First-principles data

| crystal | case | functional | remark | Bader effective charge of hafnium in the ground state [e] | final-state Bader charge of Hf, including the core-hole charge [e] |
|---|---|---|---|---|---|
| pristine (001) facet of m-HfO$_2$ | surface Hf atom (bonded to 5 O and H, and to C of the adsorbate; 0.8 Å below the adsorbate-free surface's top heavy atom) beside intact adsorbed GaMe3, surface coverage 0.95 nm⁻² | r²SCAN on r²SCAN+rVV10 geometries | the surface is metastable, as it has a lower form | 2.56 | 2.65 |